When orthorhombic YNaSTe (Cmmm) is calculated with PBEsol, the bulk modulus is 53 GPa. We ran PET-OMat-S (machine-learned potential) on tetragonal titanium platinum silicide (Ti3Pt2Si) (P4/mmm) (remark: without LO-TO splitting) and found that its highest optical phonon frequency at Γ is 338 cm-1. When orthorhombic Ta-Ti-Ru compound TaTiRu3 (Cmcm) is calculated with PET-MAD-S 1.6 (machine-learned potential), the lowest zone-center optical phonon frequency (negative if imaginary) is 93.49 cm-1. We ran PBEsol on cubic dipotassium sodium aluminum hexafluoride (Fm-3m) and found that its CBM effective mass is 0.53 m₀. When zinc orthosilicate-III (Pnma) (applied [001]–[010] shear of +3%) is calculated with PBEsol, the theoretical smallest direct gap is 2.731 eV. When unstrained Zn2SiO4 (willemite, R-3) is measured, the band gap is 5.4 eV. When cubic Ti-Rh compound TiRh7 (Fm-3m) (+1% biaxial strain parallel to (001)) is calculated with PBEsol, the lowest zone-center optical phonon frequency (negative if imaginary) is 117.8 cm-1. When tetragonal strontium zinc phosphide (SrZn2P2) (I4/mmm) is calculated with PBEsol, the elastic stiffness constant C44 is 8.97 GPa and the VRH Poisson's ratio is 0.338. We ran HSE06 on monoclinic Hf-Ti-Mn compound HfTi4Mn (C2/m) and found that its ΔE_f is 0.16 eV/atom. We ran r²SCAN on tetragonal Pt-Rh-Cu-Al compound Pt3RhCu2Al6 (I4mm) (-2% biaxial strain parallel to (001)) and found that its theoretical bandgap energy is 0.00 eV. We ran r²SCAN on trigonal Pd-In-Sn compound Pd2In2Sn (P-3m1) and found that its ΔE_f is -0.47 eV/atom. When monoclinic YScSeS (Pm) is calculated with r²SCAN, the density ρ is 4.855 g/cm^3, the mean nearest-neighbour distance is 2.659 angstrom, the cell parameter a is 6.610 angstrom, the lattice parameter b is 3.796 angstrom, the unit cell dimension c is 7.034 angstrom and the angle between the a and c axes of the conventional cell is 108.4 deg. When monoclinic Ba2CN2Br2 (C2/m) (-1% biaxial strain parallel to (001)) is calculated with r²SCAN, the first-shell Br bond distance (max.) is 4.028 angstrom and the lattice strain perpendicular to the (001) planes is 1.608 %.